DFT results

[evGW@r²SCAN] C₄H₉NO₂Se [P1̄]: calculated minimum vertical band gap = 7.744 eV
[hybrid DFT (HSE06)] Mg2TaN3 [C2/m]: calculated minimum vertical band gap = 2.538 eV
[GLLB-SC] TeAsI [P21/m], +2.4% biaxial strain in the (100) plane: calculated minimum vertical band gap = 1.420 eV
[DFT-LDA] As3 Mg4 Rb1 [P4/mmm], lattice fixed to that of RbMg₄Sb₃: calculated minimum vertical band gap = 0.811 eV